First-principles data

Compound & Symmetry & System & Method & E$_{form}$ [eV] \\
\hline
Y2NiCuC & P4/mmm & neutral Cu vacancy, 30-atom cell, from the pure elements & DFT (PBEsol) & 0.50 \\